First-principles data

compound, space group, theory, plasma energy ħω_p [eV], root mean square (RMS) electron velocity on the Fermi surface [×10⁵ m/s], bulk resistivity × electron mean free path [×10⁻¹⁶ Ω m²], lowest free-carrier plasma energy [eV], Drude plasma energy (maximum over directions) [eV], resistivity × MFP along the best axis [×10⁻¹⁶ Ω m²]
NiAs-type CoSb, P63/mmc, r2SCAN meta-GGA, 3.96, 4.52, 14.6, 3.32, 4.25, 12.7
nickel platinum phosphide (NiPtP), P2₁/m, r2SCAN meta-GGA, 5.08, 5.69, 11.2, 4.37, 5.87, 8.82